First-principles data

LAK on r²SCAN geometries run on amorphous InGaZnO4, In atom (bonded to 5 O at 2.05 to 2.32 Å), defect-free, quenched sample 4 (remark: such values missed their lab check, which had only other elements; a learned potential made the glass) finished: indium-115 quadrupolar coupling C_Q = 384 MHz